crystal; space group; case; functional; remark; CQ(⁷⁵As) [MHz]; spin-up minus spin-down electron count in the atom's Voronoi cell [electrons]
zinc-blende GaAs; F-43m, No. 216; F dopant on an As site, charge +1, spin 1/2, about Cs symmetry, nucleus: As with 4 Ga at 2.45 to 2.48 Å, 2.48 Å from the atom with the most spin; DD-PBE0 on HSE06 geometries; this charge is never the stable one; 20.4; 0.038